First-principles data

DFT-r2SCAN predicts that tetragonal Lu₂HfIr₃ (space group P4/mmm, no. 123) has an interband part of Im ε(ω) at a photon energy of 0.5 eV of 69, an interband part of Im ε(ω) at a photon energy of 0.75 eV of 35, an interband part of Im ε(ω) at a photon energy of 1 eV of 32, an interband part of Im ε(ω) at a photon energy of 1.25 eV of 31, an interband part of Im ε(ω) at a photon energy of 1.5 eV of 25 and an interband part of Im ε(ω) at a photon energy of 2 eV of 13.
r2SCAN+rVV10 predicts that monoclinic La₆As₃TeSe₂ (space group C2/m, no. 12) has an interband part of Im ε(ω) at a photon energy of 0.5 eV of 7.7, an interband part of Im ε(ω) at a photon energy of 0.75 eV of 2.5, an interband part of Im ε(ω) at a photon energy of 1 eV of 1.0, an interband part of Im ε(ω) at a photon energy of 1.25 eV of 0.56, an interband part of Im ε(ω) at a photon energy of 1.5 eV of 0.42 and an interband part of Im ε(ω) at a photon energy of 2 eV of 1.2.
DFT-r2SCAN predicts that orthorhombic NbCu (space group Cmcm, no. 63) has an interband part of Im ε(ω) at a photon energy of 0.5 eV of 90, an interband part of Im ε(ω) at a photon energy of 0.75 eV of 68, an interband part of Im ε(ω) at a photon energy of 1 eV of 43, an interband part of Im ε(ω) at a photon energy of 1.25 eV of 39, an interband part of Im ε(ω) at a photon energy of 1.5 eV of 34 and an interband part of Im ε(ω) at a photon energy of 2 eV of 22.
DFT-r2SCAN gives tetragonal SrLa₂In₃ (space group P4/mmm, no. 123) an interband part of Im ε(ω) at a photon energy of 0.5 eV of 35, an interband part of Im ε(ω) at a photon energy of 0.75 eV of 33, an interband part of Im ε(ω) at a photon energy of 1 eV of 40, an interband part of Im ε(ω) at a photon energy of 1.25 eV of 33, an interband part of Im ε(ω) at a photon energy of 1.5 eV of 30 and an interband part of Im ε(ω) at a photon energy of 2 eV of 20.
DFT-r2SCAN gives orthorhombic ScPTe (space group Pnma, no. 62) an interband part of Im ε(ω) at a photon energy of 0.5 eV of 13, an interband part of Im ε(ω) at a photon energy of 0.75 eV of 9.0, an interband part of Im ε(ω) at a photon energy of 1 eV of 6.8, an interband part of Im ε(ω) at a photon energy of 1.25 eV of 13, an interband part of Im ε(ω) at a photon energy of 1.5 eV of 17 and an interband part of Im ε(ω) at a photon energy of 2 eV of 18.
DFT-r2SCAN predicts that orthorhombic BaPt₂Ga₂ (space group Fddd, no. 70) has an interband part of Im ε(ω) at a photon energy of 3 eV of 8.5 and an interband part of Im ε(ω) at a photon energy of 5 eV of 6.3.
DFT-r2SCAN gives monoclinic SrAlSn₂ (space group P2₁/m, no. 11) an interband part of Im ε(ω) at a photon energy of 0.5 eV of 18, an interband part of Im ε(ω) at a photon energy of 0.75 eV of 12, an interband part of Im ε(ω) at a photon energy of 1 eV of 13, an interband part of Im ε(ω) at a photon energy of 1.25 eV of 13, an interband part of Im ε(ω) at a photon energy of 1.5 eV of 13 and an interband part of Im ε(ω) at a photon energy of 2 eV of 19.
DFT-r2SCAN predicts that TaFeNiAl (space group F-43m) has an interband part of Im ε(ω) at a photon energy of 0.5 eV of 0.18, an interband part of Im ε(ω) at a photon energy of 0.75 eV of 13, an interband part of Im ε(ω) at a photon energy of 1 eV of 26, an interband part of Im ε(ω) at a photon energy of 1.25 eV of 27, an interband part of Im ε(ω) at a photon energy of 1.5 eV of 30 and an interband part of Im ε(ω) at a photon energy of 2 eV of 25.
DFT-r2SCAN predicts that L21 Cu2ZnAl (space group Fm-3m) has an interband part of Im ε(ω) at a photon energy of 3 eV of 18 and an interband part of Im ε(ω) at a photon energy of 5 eV of 5.1.
DFT-r2SCAN gives orthorhombic Ba₂PtSn₃ (space group Pmm2, no. 25) an interband part of Im ε(ω) at a photon energy of 0.5 eV of 29, an interband part of Im ε(ω) at a photon energy of 0.75 eV of 21, an interband part of Im ε(ω) at a photon energy of 1 eV of 19, an interband part of Im ε(ω) at a photon energy of 1.25 eV of 19, an interband part of Im ε(ω) at a photon energy of 1.5 eV of 21 and an interband part of Im ε(ω) at a photon energy of 2 eV of 13.
DFT-r2SCAN predicts that tetragonal La₂HfIn₉ (space group P4/mmm, no. 123) has an interband part of Im ε(ω) at a photon energy of 3 eV of 11 and an interband part of Im ε(ω) at a photon energy of 5 eV of 8.7.
DFT-r2SCAN predicts that tetragonal LaPdAlGe₂ (space group I4̄m2, no. 119) has an interband part of Im ε(ω) at a photon energy of 0.5 eV of 50, an interband part of Im ε(ω) at a photon energy of 0.75 eV of 27, an interband part of Im ε(ω) at a photon energy of 1 eV of 29, an interband part of Im ε(ω) at a photon energy of 1.25 eV of 23, an interband part of Im ε(ω) at a photon energy of 1.5 eV of 22 and an interband part of Im ε(ω) at a photon energy of 2 eV of 18.
DFT-r2SCAN predicts that cubic LaYMg₂ (space group Fm3̄m, no. 225) has an interband part of Im ε(ω) at a photon energy of 3 eV of 11 and an interband part of Im ε(ω) at a photon energy of 5 eV of 3.6.
DFT-r2SCAN gives orthorhombic Ti₃Mo₂Zn (space group Cmmm, no. 65) an interband part of Im ε(ω) at a photon energy of 3 eV of 19 and an interband part of Im ε(ω) at a photon energy of 5 eV of 10.
r2SCAN+rVV10 gives tetragonal Zn₂AlTe₄ (space group P4̄2m, no. 111) an interband part of Im ε(ω) at a photon energy of 3 eV of 0.93 and an interband part of Im ε(ω) at a photon energy of 5 eV of 13.
DFT-r2SCAN predicts that tetragonal ordered ZrSn₀.₅Ge₀.₅Te (space group P4̄m2, no. 115) has an interband part of Im ε(ω) at a photon energy of 0.5 eV of 18, an interband part of Im ε(ω) at a photon energy of 0.75 eV of 5.9, an interband part of Im ε(ω) at a photon energy of 1 eV of 9.5, an interband part of Im ε(ω) at a photon energy of 1.25 eV of 16, an interband part of Im ε(ω) at a photon energy of 1.5 eV of 20 and an interband part of Im ε(ω) at a photon energy of 2 eV of 18.